At the r2SCAN level, PaSc3Ru3 (space group R3m) shows a net spin moment of 0.00 Bohr magnetons per atom.

At the r2SCAN level, Bi8Sb7AsO32 (space group P-1) shows an average volume per atom of 12.9 Å3/atom.

At the G0W0 from r2SCAN level, Zn3SeS2 (space group P3m1, trigonal) (start: r²SCAN) shows a G0W0-corrected r2SCAN minimum direct band gap of 3.10 eV and an offset of the smallest direct gap above the band gap in G0W0 starting from r2SCAN of 0.00 eV.

At the r2SCAN level, the (0001) surface of BaCa7Ta12O38 (space group R3) shows a surface energy γ of 0.91 J m-2.

According to r2SCAN+rVV10, the (010) face of MgZn2S3 (magnesium zinc sulfide) (space group Fdd2, orthorhombic) has a surface energy γ of 0.71 J m-2.

According to r2SCAN+rVV10, Sn2Ge3Te5 (space group R3m) has a net spin moment of 0.00 Bohr magnetons per atom.

According to r2SCAN, the (110) surface of Ag8PdGa7O16 (space group C2/m) (remark: may be polar) has a surface energy γ of 1.32 J m-2.

According to r2SCAN, the (10-14) face of LiHoSe2 (lithium holmium selenide) (space group R-3m, rhombohedral) has an adsorption energy of intact H2 (r²SCAN) of -0.15 eV.